Simulation summary

With HSEsol, we obtain for tetragonal Pd₃FeZn₂ intermetallic (space group P4/mmm, no. 123) (lattice fixed to that of Pd₃FeCu₂) a magnetic moment per atom of 0.62 μB per atom. Calculations on rhombohedral cobalt tantalum oxide (CoTaO₃) (space group R-3, no. 148) (lattice fixed to that of CoVO₃) with DFT (LDA) yield a magnetic moment per atom of 0.40 μB per atom. With DFT-HSE06, we obtain for MgNdCo2P2 (space group P-3m1) a magnetic moment per atom of 0.56 μB per atom. With DFT (LDA), we obtain for trigonal iron cobalt germanide (Fe₂Co₃Ge) (space group P-3m1, no. 164) (-3% [0001] uniaxial strain, lateral dimensions fixed) a magnetic moment per atom of 1.68 μB per atom. Calculations on tetragonal FeCo₂Pt intermetallic (space group P4/mmm, no. 123) with DFT-HSE06 yield a magnetic moment per atom of 2.04 μB per atom. Calculations on rhombohedral Zr₂VFe₃ intermetallic (space group R-3m, no. 166) (12 GPa) with DFT (LDA) (remark: doubtful: the result may owe much to the strain of another method's geometry) yield a magnetic moment per atom of 0.39 μB per atom. Calculations on orthorhombic V₂Zn₅Pt intermetallic (space group C222, no. 21) with DFT-PBEsol yield a magnetic moment per atom of 0.33 μB per atom. With r2SCAN+rVV10, we obtain for InFeBr6 (space group P-1) a magnetic moment per atom of 0.00 μB per atom. With DFT-r2SCAN, we obtain for NiY2GeO6 (space group R-3) a magnetic moment per atom of 0.20 μB per atom. Calculations on tetragonal FeIr₃ intermetallic (space group P4/mmm, no. 123) (ε_biax = +1.2% in the (110) plane) with DFT-r2SCAN yield a magnetic moment per atom of 0.00 μB per atom. With GAM, we obtain for HfZr2VN4 (space group Pmmm) a magnetic moment per atom of 0.25 μB per atom. Calculations on orthorhombic PrIrPt intermetallic (space group Imma, no. 74) with r2SCAN+SOC yield a magnetic moment per atom of 0.74 μB per atom.